a mean-field microkinetic model on rev-vdW-DF2 (worse than guessing on published processes) run on Mo growth on Mo(110) by thermal ALD, half-cycle A: Mo(C₆H₆)(CO)₃, half-cycle B: (CH₃)₂NNH₂, doses: 10 Pa for 2 s then 100 Pa for 10 s, with 5 s purges (remark: this model missed its lab check; the model has no sink for the precursor's carbon, so any that stays limits growth; no growth of Mo, with solid C favoured; that may be false, as this functional puts deposition too far uphill; not yet steady; the lack of growth may be false, as a ligand can't leave in the model) finished: net GPC (Mo, 100 °C) = 0.00 atoms/nm²